Computed values

At the hybrid DFT (HSE06) level, 8H-carborundum (space group P6_3mc, #186) (uniaxially strained by +3% along [0001]) shows a calculated min. direct gap of 3.855 eV. Experiment gives unstrained SiC (3C, F-43m) a smallest direct gap of 6.0 eV (298 K).
According to HSE06+D3(BJ), ZrTa3Ge4Te4 (space group I4mm) has an E_form of -0.5 eV/atom.
According to mBEEF, Cu2CdSiS2Se2 (space group Fmm2) (at 1 GPa) has a volume of 21 A^3/atom.
At the hybrid DFT (HSE06) level, TiRhCuAl (space group F-43m, #216) (remark: without LO-TO splitting) shows a maximum zone-center phonon frequency (no LO-TO splitting) of 297 cm-1.
According to HISS, Hf2GaN (space group P6_3/mmc, #194) has a density of states within about 0.2 eV of the Fermi energy of 0.255 states/eV per atom, a Voigt–Reuss–Hill shear modulus of 125.8 GPa, a Hill Young's modulus E_H of 306.2 GPa, an elastic constant C11 of 347.5 GPa, an elastic constant C12 of 89.89 GPa and an elastic constant C13 of 109.5 GPa.
At the DFT (r2SCAN) level, YRe2Ga2C (space group P4/mmm, #123) shows an E_form of -0.3 eV/atom.
According to DFT (r2SCAN), zinc-blende beryllium selenide (space group F-43m, #216) (under 10 GPa) has a lattice parameter a of 4.988 angstrom, a density ρ of 4.709 g/cc, an average nearest-neighbour interatomic distance of 2.160 angstrom, a shortest center-to-vertex distance in the Be coordination polyhedron of 2.160 angstrom, a longest Be–X distance (X = first-shell neighbor) of 2.160 angstrom and a relative volume variation of -9.783 %. Experimentally, BeSe (sphalerite, F-43m) at ambient pressure has a = 5.139 Å (298 K) and a density of 4.315 g/cm³.
According to r²SCAN+D3(BJ), BSeF (space group R3m, #160) has a lattice parameter a of 3.273 angstrom, a density ρ of 3.821 g/cc and an average nearest-neighbour interatomic distance of 1.600 angstrom.
According to DFT-PBEsol, HfGaGe (space group Imma) has a calculated E_gap of 0.0 eV.
At the DFT-PBEsol level, ScZrCu2Ga2 (space group P-6m2, #187) shows a ρ(300 K) of 72 uOhm cm.
According to Tersoff (force field), ordered Si0.125Ge0.875 (space group P-4m2, #115) has a minimum optical phonon frequency ω_min at the Γ point (imaginary modes negative) of 100.3 cm-1.
At the DFT (LDA) level, Sc2TiInO (space group P4/mmm, #123) (at the lattice parameters of Sc2TiAlO) shows a net magnetization of 0.0 Bohr magnetons per atom.